According to r2SCAN, interstitial F in cubic lanthanum oxide (remark: the guest may have taken a host atom's site) has a nearest-neighbour distance dNN of F (neighbour: La), charge +1 of 2.50 Å.